DFT results

Formula; Space group; Case; Theory; Result
HfTi2Te3H6; Cm; -; PET-MAD-S 1.6 (machine-learned potential); mean atomic volume 13.1 Å³ per atom
ScTa3; P63/mmc; -; r2SCAN meta-GGA; calculated bandgap energy 0.00 eV
Bi₂SeO₆; Ccce, no. 68; -; HSE06 hybrid DFT; calculated bandgap energy 3.53 eV
In₂AgSn₂; P3̄m1, no. 164; -; HSE06 hybrid DFT; mean atomic volume 27.0 Å³ per atom
ordered Ba₀.₅Sr₀.₅Cu₂; Immm, no. 71; -; r2SCAN meta-GGA; "lattice parameter a 4.292 Å; b-axis length 7.441 Å; lattice parameter c 8.736 Å; ρ_calc 5.703 g cm⁻³; average nearest-neighbor distance 2.748 Å"
YLu₃C₂F₄; Cm, no. 8; -; r2SCAN+D3(BJ); calculated bandgap energy 1.31 eV
MgLaNi₂Si₂; P3̄m1, no. 164; -; r2SCAN meta-GGA; "density of states within about 0.2 eV of the Fermi energy 0.598 states/eV per atom; polarization-averaged intraband plasma energy 4.431 eV; ω_p (basal plane) 4.796 eV; bare c-axis plasma frequency ω_p,c 3.591 eV; direction-averaged ρλ 11.99 10⁻¹⁶ Ω m²; resistivity–mean free path product in the basal plane 10.25 10⁻¹⁶ Ω m²"
W₂NiAl₃; R3̄m, no. 166; -4.5% strain along [0001], no Poisson relaxation; LAK; density of states within about 0.2 eV of the Fermi energy 0.357 states/eV per atom
Au4BrCl3; Amm2; -; HSE06 hybrid DFT; calculated direct band gap 1.770 eV
Ag₂Ga₃; P3̄m1, no. 164; -; r2SCAN meta-GGA; lowest q = 0 optical phonon frequency ν_opt (minus sign if imaginary) 39.96 1/cm
ordered BaSi₀.₂₅Ge₀.₇₅O₃; P1, no. 1; -; DFT (PBEsol); "orientationally averaged effective hole mass (harmonic average) 3.719 m_e; isotropic shear modulus μ (Hill approximation) 26.43 GPa; Hill Young's modulus E_H 68.54 GPa; largest normal-mode wavenumber at the simulation cell's Brillouin-zone center 978.7 1/cm; enthalpy of mixing ΔH_mix from the P212121 end members BaSiO₃ and BaGeO₃ 2.304 meV per atom; polycrystalline Poisson's ratio ν (Hill average) 0.296"
TaRh; P2₁/m, no. 11; -; DFT (PBEsol); shortest interatomic distance involving Rh 2.613 Å